| Compound | System | Theory | Remark | Energy at reaction coordinate s = 0.18 Å with respect to the initial structure [meV per 4-atom cell] | Energy at reaction coordinate s = 0.37 Å with respect to the initial structure [meV per 4-atom cell] | Energy at reaction coordinate s = 0.56 Å with respect to the initial structure [meV per 4-atom cell] | Energy at reaction coordinate s = 0.83 Å with respect to the initial structure [meV per 4-atom cell] | Energy at reaction coordinate s = 1.25 Å with respect to the initial structure [meV per 4-atom cell] |
|---|---|---|---|---|---|---|---|---|
| monolayer GeS in the SnS structure | at -4% biaxial strain, uniform polarization reversal at fixed lattice, s is the path length over all atoms | r2SCAN+rVV10 | not checked against measurements; the gap closes away from the polar form, so it's sensitive to the k-mesh | 67.2 | 326.7 | 491.7 | 314.1 | 247.0 |